ZnMnCrTe3 (P3m1) was studied in r²SCAN+rVV10, where its maximum magnetic moment on an individual atom equals 4.44 μ_B, its magnetization equals 0.04 T, its Fermi-level spin polarization magnitude equals 10 % and its lowest energy among non-FM spin configurations, referenced to FM equals -72 meV per magnetic atom.
Within DFT (r2SCAN), MoMnFe (P4122, tetragonal) is found to have a total magnetic moment per atom of 0.77 μ_B/atom.
Pd5As3 (P4/ncc, tetragonal) was studied in r²SCAN+rVV10, where its formation enthalpy equals -0.26 eV atom⁻¹.
The (110) surface of Re3Al (Pm-3n) was studied in DFT-PBEsol, where its WF equals 4.58 eV.
Within a learned potential, Reuss's bound at 300 K, on a structure that the potential relaxed and DFT didn't, Zr4TaNbN6 (Pm) is found to have a Reuss-averaged bulk modulus B_R at 300 K (ML potential) of 285.4 GPa.
Within hybrid DFT (HSE06), K6MgSi8 (Pa-3) is found to have a theoretical min. direct gap of 2.62 eV.
Within the learned potential PET-MAD, at its own relaxed structure and not DFT's, NbN2 (C2/m, monoclinic) is found to have a V_0 (MLIP-relaxed structure) of 16.05 Å³/atom, a ML-potential energy of formation for structures optimised with the same potential of -0.764 eV atom⁻¹ and an energy relative to competing phases from a machine-learning potential at its own optimized geometries of 201 meV per atom.
The (21-30) face of LiCdBi (P63mc, hexagonal) was studied in r²SCAN+D4, where its specific surface energy equals 0.42 J m-2.